Simulation summary

Formula; System; Theory; Remark; Result
OH-terminated SiO2(101) (α-cristobalite, single silanols, 4.9 OH nm⁻²); etch step (*O)3Si(CF3) + HCl(g) → (*O)3SiCl + CHF3(g) (HCl replacing CF3), 1.63 nm² surface cell; r2SCAN+rVV10; this method missed its lab check on barriers; "activation barrier (from the adsorbed state) 2.50 eV; transition-state energy (relative to the separated reactants) 2.21 eV; reverse barrier (from the adsorbed products) 3.85 eV"
bare germanium (001) wafer surface, 2×1 reconstructed; "reaction C2H2(g) → C2H2* (addition to dangling bonds; one C atom bonds to each site) at neighbouring atoms of two dimers in one row (bare Ge and bare Ge), 2.56 nm² surface cell"; HSE06-D3(BJ)//r2SCAN+rVV10; r2SCAN+rVV10 missed its lab check on barriers; "activation barrier (from the adsorbed state) 0.96 eV; transition-state energy (relative to the separated reactants) 0.41 eV; reverse barrier 0.57 eV"
amorphous Si3N4 with 4.3 NH2 and 4.3 NH per nm²; reaction NH2* + BuNH2 → C4H10N* + NH3 (BuNH2 = butylamine), 1.16 nm² cell; r2SCAN+rVV10; "this method missed its lab check on barriers; a higher saddle may lie on the way; its edge-sharing tetrahedra may be unusually reactive; one patch of a glass that a learned potential made; the slab has a lower form"; "activation barrier (from the adsorbed state) 1.83 eV; transition-state energy (relative to the separated reactants) 0.91 eV"
bare monoclinic HfO2(001); etch step CH2F2(g) → CH2F (on 1 Hf and 1 O) + F (on 2 Hf) (CH2F2 breaking its C-F bond), 1.06 nm² cell; RPBE//r2SCAN+rVV10; "not checked against measurements; the surface is metastable, as it has a lower form"; "activation barrier (from the adsorbed state) 1.16 eV; transition-state energy (relative to the separated reactants) 1.17 eV; reverse barrier 3.34 eV"
Si0.5Ge0.5(100)-(2×1), with one H on each dimer atom; etch step (*Ge)(*GeH)(*Si)SiF + HF(g) → (*Ge)(*Si)SiF2 + *GeH2 (HF breaking the Si-Ge dimer bond), at a site where one Si atom starts bonded to F at 1.61, Si at 2.36, Ge at 2.39, Ge at 2.45 Å, 1.22 nm² cell; r2SCAN+rVV10; "this method missed its lab check on barriers; one random arrangement of the alloy"; "activation barrier (from the adsorbed state) 1.37 eV; transition-state energy (relative to the separated reactants) 0.99 eV; reverse barrier 2.51 eV"
hydroxylated m-ZrO2(-111) surface (4.5 bridging OH/nm²); reaction O-H* + Mo(NtBu)2(NMe2)2 → O-Mo(NtBu)2(NMe2)* + HNMe2 (Mo(NtBu)2(NMe2)2 = bis(tert-butylimido)bis(dimethylamido)molybdenum), 1.33 nm² supercell; rev-vdW-DF2//r2SCAN+rVV10; "r2SCAN+rVV10 missed its lab check on barriers; a lower path may exist; includes a rearrangement of the surface"; activation barrier (from the adsorbed state) 0.55 eV
(010)-oriented β-Ga2O3 with a hydroxylated surface, 5.8 terminal and 5.8 bridge-bonded OH per nm²; reaction OH* + CF3COOH → O2CCF3* + H2O (surface group's replacement), 1.37 nm² surface cell; r2SCAN+rVV10; "not checked against measurements; no saddle was found; the barrier from the intact adsorbed state is unknown"; "activation barrier (from the start of the path) 0.00 eV; overall barrier (largest rise from any state to a later one, desorption included) 0.91 eV"
Cu2O(100) with 5.6 bridging OH per nm² (a model of copper's native oxide); reaction O-H* + Si(nPr)(OMe)3 → O-Si(nPr)(OMe)2* + MeOH (Si(nPr)(OMe)3 = trimethoxy(propyl)silane), 1.43 nm² cell; HSE06-D3(BJ)//r2SCAN+rVV10; r2SCAN+rVV10 missed its lab check on barriers; "activation barrier (from the adsorbed state) 1.07 eV; transition-state energy (relative to the separated reactants) -0.13 eV"
bare Ru(0001); reaction aniline → NHPh* + H* (by N-H scission), 1.01 nm² cell; RPBE//r2SCAN+rVV10; r2SCAN+rVV10 missed its lab check on barriers; "activation barrier (from the adsorbed state) 0.90 eV; transition-state energy (relative to the separated reactants) 0.02 eV"
Si(100)-(2×1), with one H on each dimer atom; "etch step (*Si)SiH3 + *Si-H → *Si-*Si + SiH4(g), where the two that stay were already bonded before the step (SiH4 leaving, with a neighbour's H; once the site has reacted with 2 H2), 1.18 nm² cell"; RPBE//r2SCAN+rVV10; "r2SCAN+rVV10 missed its lab check on barriers; a lower path may exist"; "activation barrier 1.73 eV; reverse barrier (from the adsorbed products) 0.42 eV"
clean TiN(100); "reaction Ru(tmm)(CO)3 → Ru(tmm)(CO)2* + CO* (Ru(tmm)(CO)3 = tricarbonyl(trimethylenemethane)ruthenium) at a full inhibitor layer of hexanethiol (bound by HexSH → C6H13S* + ½ H2; 5.6 per nm²), 1.78 nm² supercell"; r2SCAN+rVV10; "not checked against measurements; from a constrained structure, not a true saddle; its electronic state is in doubt; other bonds change too"; activation barrier (from the adsorbed state) 7.22 eV
CaF2 surface with (111) orientation; ligand transfer F* + Al(CH3)3 → CH3* + AlF(CH3)2, which hands CH3 to a top Ca atom (originally bonded to 7 F), 1.52 nm² surface cell; rev-vdW-DF2//r2SCAN+rVV10; "r2SCAN+rVV10 missed its lab check on barriers; no saddle was found; the barrier may be largely the molecule's release from another site; the ligand ends on another atom"; activation barrier (from the adsorbed state) 2.32 eV